Relaxed structures from a DFT study of the Al vacancy at the Al core of the 30° Shockley partial in AlAs (F-43m)

They can include metastable forms and reference structures, such as a clean host or a free molecule. Learned potentials proposed many of the starting structures, and made any amorphous part.

The defect in the perfect supercell (Al287As288, charge -2, net moment 1 μB), relaxed in r2SCAN:
575
Lattice="20.8685 -19.675 0 20.8685 19.675 0 0 0 16.0646" pbc="T T T"
As 20.866 -17.218 0.001
Al 23.183 -16.396 0.001
As 16.23 -13.936 0.001
As 23.186 -13.937 0
Al 18.548 -13.117 0
Al 25.507 -13.112 -0.001
As 11.592 -10.656 0.001
As 18.549 -10.656 0.001
As 25.507 -10.656 -0.001
Al 13.911 -9.837 0.001
Al 20.87 -9.837 0
As 13.912 -7.376 0.001
As 20.87 -7.377 0
Al 9.272 -6.557 0.001
Al 16.232 -6.557 0
As 9.274 -4.097 0.001
As 16.232 -4.097 0
Al 4.631 -3.279 0.002
Al 11.593 -3.275 0.001
Al 18.554 -3.278 -0.001
As 4.636 -0.819 0.001
As 11.594 -0.817 0.001
As 18.552 -0.819 0.001
As 39.414 -0.827 0
Al 6.954 0.004 0.001
Al 13.913 0.007 0.001
Al 20.873 0 -0.001
Al 41.726 -0.005 0.001
As 6.957 2.462 0
As 13.912 2.463 0.001
As 20.869 2.46 0.002
As 27.828 2.454 -0.001
As 34.779 2.458 0
Al 9.276 3.292 0.001
Al 16.231 3.287 0.004
Al 23.189 3.278 0
Al 30.148 3.273 -0.002
Al 37.095 3.275 -0.001
As 9.28 5.744 -0.001
As 16.229 5.74 0.007
As 23.186 5.738 0.003
As 30.142 5.737 0.001
Al 11.595 6.6 -0.001
Al 18.543 6.569 0.006
Al 25.505 6.557 0.002
Al 32.461 6.557 0.001
As 18.54 9.024 0.008
As 25.504 9.018 0.003
Al 20.855 9.841 0.006
Al 27.821 9.837 0.002
Al 13.914 9.957 0.032
As 20.866 12.299 0.008
As 27.823 12.298 0.002
Al 16.12 13.075 0.032
Al 23.179 13.116 0.004
As 23.184 15.576 0.002
Al 18.511 16.38 0
Al 33.69 -6.607 1.885
Al 19.704 -16.399 2.008
As 19.708 -13.937 2.008
As 26.668 -13.933 2.007
Al 15.069 -13.119 2.008
Al 22.027 -13.116 2.008
As 15.07 -10.657 2.009
As 22.028 -10.656 2.008
As 28.992 -10.65 2.001
Al 10.432 -9.837 2.009
Al 17.39 -9.837 2.008
Al 24.351 -9.835 2.005
As 10.433 -7.377 2.009
As 17.39 -7.377 2.008
As 24.357 -7.377 2.003
As 31.327 -7.368 1.966
Al 12.752 -6.556 2.009
Al 19.712 -6.558 2.007
Al 26.691 -6.565 1.985
As 5.795 -4.098 2.01
As 12.753 -4.097 2.009
As 19.712 -4.098 2.007
As 26.683 -4.103 1.998
As 33.62 -4.125 1.966
Al 8.113 -3.276 2.009
Al 15.073 -3.276 2.008
Al 22.036 -3.281 2.005
Al 29.021 -3.305 1.968
Al 35.927 -3.303 1.983
As 1.157 -0.82 2.009
As 8.115 -0.818 2.009
As 15.072 -0.817 2.009
As 22.031 -0.82 2.007
As 28.993 -0.835 1.998
As 35.936 -0.83 2.002
Al 3.473 0.001 2.009
Al 10.434 0.007 2.009
Al 17.393 0.004 2.009
Al 24.355 -0.005 2.004
Al 31.317 -0.022 1.986
Al 38.247 -0.01 2.004
As 31.304 2.449 2.004
As 3.478 2.46 2.009
As 10.435 2.463 2.008
As 17.39 2.461 2.012
As 24.348 2.457 2.008
As 38.256 2.456 2.008
Al 5.796 3.285 2.008
Al 12.753 3.293 2.008
Al 19.709 3.283 2.01
Al 26.67 3.274 2.006
Al 33.62 3.273 2.006
As 12.751 5.745 2.005
As 19.706 5.741 2.013
As 26.665 5.736 2.009
As 33.619 5.738 2.009
Al 8.12 6.572 2.003
Al 15.07 6.571 2.017
Al 22.024 6.56 2.012
Al 28.983 6.556 2.008
As 15.068 9.014 2.014
As 22.024 9.019 2.013
As 28.982 9.018 2.01
Al 17.375 9.848 2.021
Al 24.34 9.838 2.012
Al 10.452 9.858 1.982
As 17.393 12.302 2.015
As 24.345 12.298 2.013
Al 19.697 13.114 2.018
Al 26.661 13.117 2.011
As 19.703 15.576 2.006
Al 22.015 16.393 2.009
As 20.866 -17.217 4.016
Al 23.184 -16.395 4.016
As 16.229 -13.938 4.016
As 23.188 -13.935 4.016
Al 18.547 -13.118 4.016
Al 25.509 -13.112 4.014
As 11.592 -10.657 4.017
As 18.549 -10.657 4.016
As 25.51 -10.654 4.014
Al 13.911 -9.837 4.017
Al 20.87 -9.837 4.015
Al 27.836 -9.833 4.006
As 13.911 -7.377 4.017
As 20.872 -7.377 4.014
As 27.839 -7.376 4.004
Al 9.272 -6.556 4.018
Al 16.231 -6.557 4.016
Al 23.197 -6.56 4.009
Al 30.175 -6.569 3.973
As 9.274 -4.097 4.017
As 16.232 -4.097 4.016
As 23.196 -4.099 4.012
As 30.153 -4.106 4
As 37.093 -4.103 4.01
Al 4.632 -3.278 4.018
Al 11.593 -3.275 4.017
Al 18.554 -3.278 4.016
Al 25.524 -3.287 4.004
Al 32.482 -3.305 3.974
As 4.636 -0.818 4.017
As 11.594 -0.817 4.017
As 18.552 -0.819 4.017
As 25.512 -0.824 4.011
As 32.464 -0.834 4.005
As 39.414 -0.823 4.015
Al 6.954 0.005 4.017
Al 13.913 0.006 4.017
Al 20.873 0 4.016
Al 27.838 -0.014 4.004
Al 34.78 -0.013 4.007
Al 41.729 -0.004 4.016
As 6.957 2.463 4.016
As 13.912 2.463 4.017
As 20.869 2.46 4.018
As 27.827 2.452 4.013
As 34.779 2.454 4.015
Al 9.276 3.289 4.016
Al 16.232 3.284 4.022
Al 23.189 3.278 4.016
Al 30.147 3.271 4.01
Al 37.095 3.273 4.015
As 9.277 5.744 4.014
As 16.23 5.738 4.025
As 23.186 5.738 4.019
As 30.142 5.735 4.015
Al 11.598 6.574 4.013
Al 18.546 6.564 4.024
Al 25.505 6.557 4.018
Al 32.461 6.556 4.016
As 11.596 9.026 4.009
As 18.547 9.019 4.026
As 25.503 9.017 4.02
Al 20.862 9.839 4.024
Al 27.821 9.838 4.018
Al 13.919 9.85 4.017
As 13.904 12.303 3.998
As 20.869 12.298 4.026
As 27.823 12.298 4.019
Al 16.222 13.106 4.018
Al 23.182 13.116 4.023
As 23.184 15.577 4.018
Al 18.537 16.387 4.014
Al 19.705 -16.399 6.024
As 19.708 -13.937 6.024
As 26.667 -13.933 6.024
Al 15.069 -13.119 6.024
Al 22.028 -13.116 6.024
As 15.07 -10.657 6.024
As 22.029 -10.656 6.023
As 28.987 -10.652 6.022
Al 10.432 -9.837 6.025
Al 17.389 -9.838 6.024
Al 24.353 -9.836 6.022
As 10.433 -7.377 6.025
As 17.39 -7.377 6.023
As 24.352 -7.377 6.019
As 31.302 -7.374 6.013
Al 12.752 -6.556 6.025
Al 19.712 -6.558 6.021
Al 26.68 -6.562 6.012
Al 33.626 -6.562 6.012
As 5.795 -4.097 6.026
As 12.753 -4.097 6.025
As 19.713 -4.098 6.023
As 26.674 -4.101 6.017
As 33.617 -4.1 6.013
Al 8.113 -3.276 6.025
Al 15.073 -3.276 6.024
Al 22.037 -3.281 6.021
Al 29.002 -3.292 6.012
Al 35.936 -3.291 6.019
As 1.156 -0.82 6.025
As 8.115 -0.817 6.025
As 15.073 -0.817 6.025
As 22.032 -0.821 6.023
As 28.988 -0.827 6.018
As 35.936 -0.825 6.023
Al 3.473 0.001 6.025
Al 10.434 0.007 6.025
Al 17.393 0.002 6.026
Al 24.355 -0.005 6.021
Al 31.311 -0.013 6.013
Al 38.252 -0.008 6.024
As 3.477 2.46 6.025
As 10.434 2.464 6.025
As 17.391 2.46 6.03
As 24.349 2.456 6.024
As 31.303 2.453 6.02
As 38.256 2.457 6.024
Al 5.796 3.284 6.024
Al 12.754 3.289 6.025
Al 19.71 3.282 6.028
Al 26.67 3.272 6.022
Al 33.621 3.272 6.023
As 12.752 5.744 6.026
As 19.708 5.74 6.032
As 26.665 5.735 6.025
As 33.62 5.736 6.024
Al 8.12 6.567 6.023
Al 15.071 6.569 6.032
Al 22.026 6.559 6.029
Al 28.983 6.556 6.023
As 15.067 9.024 6.039
As 22.025 9.018 6.032
As 28.982 9.018 6.025
Al 10.444 9.845 6.018
Al 17.384 9.842 6.035
Al 24.342 9.837 6.029
As 17.383 12.299 6.039
As 24.346 12.297 6.031
Al 19.698 13.115 6.032
Al 26.662 13.118 6.028
As 19.704 15.576 6.026
Al 22.019 16.393 6.026
As 20.866 -17.216 8.033
Al 23.184 -16.395 8.033
As 16.229 -13.938 8.033
As 23.187 -13.936 8.032
Al 18.548 -13.118 8.032
Al 25.508 -13.113 8.033
As 11.592 -10.656 8.033
As 18.549 -10.657 8.032
As 25.508 -10.655 8.031
Al 13.911 -9.837 8.033
Al 20.87 -9.837 8.031
Al 27.834 -9.834 8.035
As 13.912 -7.377 8.033
As 20.869 -7.378 8.029
As 27.825 -7.376 8.026
Al 9.273 -6.556 8.034
Al 16.232 -6.557 8.032
Al 23.193 -6.56 8.027
Al 30.153 -6.564 8.034
As 9.274 -4.097 8.033
As 16.233 -4.097 8.032
As 23.194 -4.099 8.029
As 30.146 -4.101 8.028
As 37.093 -4.098 8.036
Al 4.632 -3.279 8.034
Al 11.593 -3.275 8.033
Al 18.555 -3.279 8.032
Al 25.521 -3.286 8.03
Al 32.47 -3.288 8.034
As 4.636 -0.819 8.033
As 11.594 -0.817 8.033
As 18.553 -0.82 8.034
As 25.511 -0.823 8.029
As 32.46 -0.822 8.027
As 39.413 -0.822 8.035
Al 6.954 0.004 8.033
Al 13.913 0.006 8.033
Al 20.874 -0.001 8.032
Al 27.836 -0.011 8.03
Al 34.779 -0.011 8.036
Al 41.729 -0.003 8.034
As 6.956 2.462 8.033
As 13.912 2.463 8.034
As 20.87 2.458 8.035
As 27.827 2.453 8.03
As 34.779 2.456 8.032
Al 9.275 3.288 8.034
Al 16.231 3.287 8.037
Al 23.191 3.277 8.033
Al 30.146 3.275 8.028
Al 37.096 3.274 8.033
As 9.275 5.744 8.034
As 16.228 5.744 8.042
As 23.187 5.737 8.036
As 30.142 5.738 8.03
Al 11.596 6.57 8.036
Al 18.546 6.565 8.041
Al 25.506 6.555 8.034
Al 32.461 6.556 8.032
As 11.59 9.024 8.036
As 18.542 9.023 8.047
As 25.505 9.016 8.036
Al 13.907 9.849 8.05
Al 20.86 9.839 8.041
Al 27.823 9.837 8.034
As 13.898 12.307 8.048
As 20.862 12.298 8.043
As 27.824 12.297 8.035
Al 16.218 13.117 8.05
Al 23.179 13.116 8.038
As 23.184 15.576 8.035
Al 18.539 16.39 8.036
Al 19.704 -16.398 10.042
As 19.707 -13.937 10.04
As 26.666 -13.934 10.041
Al 15.07 -13.118 10.041
Al 22.026 -13.116 10.041
As 15.07 -10.656 10.04
As 22.027 -10.657 10.039
As 28.987 -10.651 10.045
Al 10.433 -9.837 10.041
Al 17.39 -9.837 10.04
Al 24.349 -9.836 10.04
As 10.434 -7.377 10.041
As 17.391 -7.377 10.04
As 24.346 -7.377 10.035
Al 12.753 -6.556 10.041
Al 19.713 -6.558 10.039
Al 26.673 -6.562 10.042
As 5.795 -4.098 10.042
As 12.754 -4.097 10.041
As 19.713 -4.099 10.04
As 26.676 -4.101 10.037
Al 8.113 -3.276 10.041
Al 15.073 -3.276 10.04
Al 22.037 -3.282 10.039
As 1.157 -0.82 10.042
As 8.115 -0.818 10.041
As 15.073 -0.817 10.041
As 22.032 -0.821 10.04
As 28.989 -0.829 10.037
As 35.934 -0.825 10.046
Al 3.473 0.001 10.041
Al 10.434 0.006 10.041
Al 17.393 0.003 10.042
Al 24.356 -0.006 10.04
Al 31.309 -0.006 10.043
Al 38.248 -0.008 10.045
As 3.477 2.46 10.041
As 10.434 2.462 10.041
As 17.391 2.461 10.044
As 24.349 2.456 10.041
As 31.301 2.46 10.036
As 38.256 2.457 10.042
Al 5.796 3.284 10.041
Al 12.753 3.29 10.043
Al 19.71 3.282 10.043
Al 26.671 3.273 10.04
Al 33.62 3.275 10.041
As 12.749 5.744 10.047
As 19.708 5.74 10.047
As 26.666 5.736 10.042
As 33.62 5.739 10.04
Al 8.118 6.57 10.044
Al 22.026 6.559 10.044
Al 28.984 6.556 10.04
As 22.025 9.018 10.047
As 28.983 9.017 10.042
Al 24.342 9.837 10.044
As 24.344 12.297 10.045
Al 26.661 13.117 10.043
As 19.703 15.578 10.047
Al 22.018 16.393 10.044
Al 31.313 -9.821 10.054
As 31.277 -7.369 10.055
Al 33.587 -6.534 10.067
As 33.604 -4.079 10.055
Al 29.011 -3.299 10.06
Al 35.928 -3.296 10.055
Al 15.066 6.572 10.052
As 15.057 9.03 10.066
Al 17.375 9.848 10.059
As 17.373 12.306 10.066
Al 19.694 13.117 10.053
As 20.867 -17.216 12.049
Al 23.184 -16.395 12.049
As 16.23 -13.935 12.049
As 23.186 -13.936 12.048
Al 18.548 -13.117 12.049
As 11.592 -10.656 12.049
As 18.549 -10.656 12.048
As 25.505 -10.657 12.047
Al 13.911 -9.837 12.049
Al 20.87 -9.837 12.048
As 13.912 -7.376 12.049
As 20.87 -7.377 12.047
As 27.825 -7.375 12.04
Al 9.273 -6.557 12.05
Al 16.232 -6.557 12.048
Al 23.194 -6.561 12.047
As 9.274 -4.097 12.049
As 16.233 -4.097 12.048
As 23.194 -4.1 12.046
As 30.171 -4.119 12.048
Al 11.593 -3.275 12.049
Al 18.554 -3.278 12.048
Al 25.522 -3.289 12.049
As 4.635 -0.82 12.05
As 11.594 -0.817 12.049
As 18.552 -0.819 12.049
As 25.513 -0.824 12.047
As 32.459 -0.822 12.04
Al 6.953 0.003 12.049
Al 13.913 0.007 12.049
Al 20.874 0 12.049
Al 27.839 -0.011 12.049
As 6.955 2.46 12.049
As 27.828 2.454 12.047
As 34.78 2.46 12.048
Al 9.274 3.287 12.05
Al 23.191 3.277 12.05
Al 30.148 3.274 12.048
As 30.143 5.738 12.049
Al 32.461 6.557 12.049
As 13.919 12.291 12.024
Al 25.506 -13.113 12.05
Al 27.828 -9.828 12.06
As 37.086 -4.079 12.073
Al 4.631 -3.279 12.05
As 39.416 -0.819 12.052
Al 34.772 -0.008 12.061
Al 41.729 -0.002 12.05
As 13.912 2.463 12.051
As 20.87 2.459 12.051
Al 16.23 3.288 12.052
Al 37.095 3.277 12.051
As 9.273 5.739 12.051
As 16.227 5.743 12.058
As 23.187 5.738 12.052
Al 11.589 6.579 12.056
Al 18.544 6.566 12.055
Al 25.506 6.556 12.05
As 11.569 9.023 12.073
As 18.544 9.021 12.06
As 25.504 9.017 12.052
Al 13.883 9.846 12.098
Al 20.859 9.84 12.055
Al 27.822 9.837 12.05
As 20.862 12.299 12.059
As 27.823 12.298 12.05
Al 16.212 13.14 12.098
Al 23.177 13.116 12.053
As 23.183 15.576 12.052
Al 18.528 16.392 12.056
Al 30.181 -6.603 12.15
Al 32.516 -3.3 12.151
As 31.523 -7.327 14.013
As 33.645 -4.323 14.015
Al 29.019 -3.304 14.049
Al 19.706 -16.395 14.058
As 19.709 -13.934 14.057
As 26.662 -13.94 14.057
Al 15.07 -13.117 14.057
Al 22.028 -13.115 14.057
As 15.071 -10.656 14.057
As 22.027 -10.656 14.056
As 28.986 -10.663 14.056
Al 10.432 -9.837 14.058
Al 17.39 -9.837 14.057
Al 24.35 -9.836 14.056
Al 31.279 -9.719 14.065
As 10.433 -7.377 14.058
As 17.391 -7.377 14.056
As 24.349 -7.378 14.055
Al 12.752 -6.556 14.057
Al 19.713 -6.558 14.056
Al 26.682 -6.57 14.054
As 5.795 -4.098 14.058
As 12.753 -4.097 14.057
As 19.713 -4.098 14.056
As 26.68 -4.105 14.052
Al 8.113 -3.276 14.058
Al 15.073 -3.276 14.057
Al 22.037 -3.282 14.055
Al 35.821 -3.297 14.066
As 1.156 -0.822 14.058
As 8.115 -0.818 14.057
As 15.072 -0.817 14.057
As 22.032 -0.821 14.056
As 28.994 -0.831 14.052
As 35.945 -0.82 14.057
Al 3.471 -0.001 14.058
Al 10.433 0.007 14.057
Al 17.393 0.004 14.057
Al 24.356 -0.005 14.055
Al 31.319 -0.011 14.055
Al 38.247 -0.002 14.059
As 3.475 2.457 14.057
As 10.434 2.462 14.058
As 17.39 2.461 14.059
As 24.349 2.457 14.057
As 31.303 2.457 14.056
As 38.26 2.462 14.057
Al 5.793 3.281 14.057
Al 12.752 3.293 14.059
Al 19.709 3.283 14.059
Al 26.671 3.274 14.056
Al 33.621 3.275 14.057
As 12.751 5.745 14.061
As 19.706 5.741 14.062
As 26.665 5.736 14.058
As 33.62 5.74 14.057
Al 8.113 6.569 14.059
Al 15.066 6.58 14.067
Al 22.024 6.561 14.06
Al 28.984 6.556 14.057
As 15.059 9.025 14.093
As 22.023 9.019 14.063
As 28.983 9.018 14.058
Al 24.34 9.837 14.06
Al 17.368 9.853 14.063
As 17.379 12.306 14.094
As 24.344 12.297 14.06
Al 19.686 13.114 14.068
Al 26.66 13.117 14.059
As 19.702 15.576 14.061
Al 22.014 16.392 14.06
Al 30.23 -6.609 15.935
Al 32.539 -3.343 15.936
As 13.836 12.351 15.87
As 30.183 -4.127 16.04
As 37.081 -4.117 16.046
As 11.604 9.041 16.045
Al 27.832 -9.827 16.053
As 27.858 -7.373 16.052
Al 23.195 -6.561 16.062
As 23.194 -4.1 16.062
Al 25.523 -3.289 16.056
As 32.468 -0.852 16.053
As 25.513 -0.824 16.062
Al 27.839 -0.012 16.056
Al 34.773 -0.01 16.054
